Calculated properties

Compound; Method; Remark; Migration energy of the P–vacancy pair on Cu sites [eV]; Migration barrier of the P interstitial or interstitialcy [eV]
bulk diffusion of P in fcc Cu; r2SCAN meta-GGA; this method missed its lab check; 0.62; 0.63